Simulation summary

- gas-phase dissociation InMe2(dmae) → InMe2 + dmae, dmae: 2-dimethylaminoethoxo: PBE0-D3(BJ)//ωB97X-D3(BJ) (remark: not checked against measurements) bond strength (BDE, 0 K) 3.76 eV
- vapor-phase elimination of atomic F from CH₂FCH₂F to give CH₂FCH₂, parent molecule: 1,2-difluoroethane: B2GP-PLYP-D3(BJ)//ωB97X-D3(BJ) (remark: not checked against measurements) bond strength (BDE, 0 K) 4.68 eV
- vapor-phase elimination of atomic F from BaF₂ to give BaF: CCSD(T)//ωB97X-D3(BJ) (remark: not checked against measurements) bond strength (BDE, 0 K) 6.00 eV
- reaction ZnH(SiH₃)(g) → ZnH(g) + SiH₃(g): B2GP-PLYP-D3(BJ)//ωB97X-D3(BJ) (remark: not checked against measurements) bond strength (BDE, 0 K) 2.89 eV